| Formula | Symmetry | Functional | Result | measured |
|---|---|---|---|---|
| tetragonal FeS | - | HSE06 | theoretical least direct gap 1.97 eV | FeS (P-62c): band gap = 0.1 eV (p-type) |
| Tl4ZrS4 | P21/c | HSE06 | theoretical least direct gap 2.83 eV | - |
| LaGaGeI | R-3m | HSE06 | theoretical least direct gap 1.04 eV | - |
| RbC2O2 | C2/m | r²SCAN | theoretical least direct gap 3.14 eV | - |
| Sr2ScVO6 | C2/m | HSE06 | theoretical least direct gap 2.78 eV | - |
| Ba2FeNbO6 | P4/mmm | HSE06 | theoretical least direct gap 2.07 eV | - |
| beta-KTe | P63/mmc | HSE06 | theoretical least direct gap 1.45 eV | - |
| orthorhombic ZnSiN2 | Pna21 | HSE06 | theoretical least direct gap 5.16 eV | - |
| InZrTaN4 | Ima2 | HSE06 | theoretical least direct gap 1.79 eV | - |
| Li2MgH4 | I4/mmm | HSE06 | theoretical least direct gap 5.20 eV | - |
| anti-Ruddlesden-Popper Sr4P2O | - | HSE06 | theoretical least direct gap 1.98 eV | - |
| LiWO3(OH)·H2O | P21 | HSE06 | theoretical least direct gap 4.12 eV | - |
| Tl4OCl2 | I-42m | HSE06 | theoretical least direct gap 1.62 eV | - |
| matlockite-type PbBrF | - | HSE06+D3 | theoretical least direct gap 3.54 eV; density 7.86 g/cm³; energy above competing phases -39 meV/atom | - |
| Na2LiAgTe2 | Pmc21 | HSE06 | theoretical least direct gap 1.98 eV | - |
| Rb2PbGeBr6 | Pc | HSE06 | theoretical least direct gap 3.50 eV | - |
| orthorhombic SiS2 | - | HSE06 | theoretical least direct gap 4.36 eV | - |
| Ba[BO(OH)2]2 | C2/m | HSE06 | theoretical least direct gap 6.99 eV | - |
| B3AsP2 | R3m | HSE06 | theoretical least direct gap 3.53 eV | - |
| Li2SrSiTe4 | I-42m | HSE06 | theoretical least direct gap 1.26 eV | - |
| AcBiO2Se | Amm2 | HSE06 | theoretical least direct gap 2.32 eV | - |
| BaAl4O7 | P-31c | HSE06 | theoretical least direct gap 6.51 eV | - |
| La3SbO6 | Cmc21 | HSE06 | theoretical least direct gap 3.60 eV; theoretical band gap with spin-orbit coupling 3.60 eV; density 6.09 g/cm³; energy above competing phases 80 meV/atom | - |
| GaHF2 | P4/nmm | HSE06+D3 | theoretical least direct gap 5.80 eV; density 3.10 g/cm³ | - |